DFT results

compound	space group	case	method	remark	result
cubic Ti4N	Pm-3m	-	PET-OMat-S (machine-learned potential)	-	formation energy -0.78 eV per atom
tetragonal ScInN2	I41/amd	-	revTPSS	doubtful: it includes the strain energy of another functional's geometry	formation energy -0.85 eV per atom
1T-ZrTe2	P-3m1	+2% uniaxial strain parallel to [11-20]	r2SCAN+D3(BJ)	-	avg. transverse strain εT -0.434 %
tetragonal PbHg2MgTe4	I-4	fixed CdHg2MgTe4 cell	r²SCAN	without LO-TO splitting	highest phonon wavenumber at q = 0 (without LO–TO splitting) 267 cm⁻¹
Ta2W	I4/mmm	-	MACE-MPA-0 (machine-learned potential)	-	volume per atom 17.4 Å^3/atom
trigonal Si3Ge2Sn	P3m1	-	PET-OMat-S (machine-learned potential)	-	lowest zone-centre optic mode frequency (negative when imaginary) 52.29 cm⁻¹
trigonal TaWNb2S8	P3m1	-	rVV10	-	K0 55 GPa
orthorhombic BiGaO3	Pmc21	-	GGA-PBEsol	-	static k value 45.1
orthorhombic SrP	Immm	-	LAK	-	calculated energy band gap 0.70 eV
Ni2Ga2Ge	P-3m1	-	HSE	doubtful: it includes the strain energy of another functional's geometry	formation energy -0.37 eV per atom
tetragonal Al2SnTe	I-42d	-	GGA-PBEsol	doubtful	static k value 15.8
rhombohedral BiSbSe3	R3m	P = 3 GPa	HSE06+D3(BJ)	doubtful: the gap is so narrow that the bands may be crossed or inverted	calculated Eg^dir 0.075 eV
tetragonal Ba4Hf3O10	I4/mmm	P = 8 GPa	GGA-PBEsol	-	volume per atom 14.5 Å^3/atom
monoclinic Rb2CaThSe4	P2/m	-	r²SCAN	-	formation energy -1.96 eV per atom
rhombohedral SnGe3O8	R-3	-	HISS	-	calculated energy band gap 4.62 eV
trigonal Cd6Se5S	P31m	-	PET-OMat-S+D3(BJ) (machine-learned potential)	-	volume per atom 28.1 Å^3/atom